DFT results

## SiO2(101) (α-cristobalite, single SiOH: 4.9 nm⁻²), surface O atom (bonded to H and Si, and to Hf of the adsorbate; donating an H bond to O; 0.1 Å below the adsorbate-free surface's top heavy atom) beside the adsorbed product of the step O-HfCl3* + H2O2 → O-HfCl2(OOH)* + HCl (earlier: HfCl4 binds at O-H and loses Cl as HCl), adsorption density 0.61 nm⁻²
r²SCAN on r²SCAN+rVV10 geometries results
remark: the product may have lower forms
Bader atomic charge q(O) in the electronic ground state: -1.47 e
Bader charge on O in the core-hole state, including the charge of the hole: -1.04 e